Calculated properties

We ran r2SCAN+D3(BJ) on monoclinic GeH2Br2 (space group C2/c) and found that its mean Ge-site bond distance (CN = 2) is 1.510 angstrom.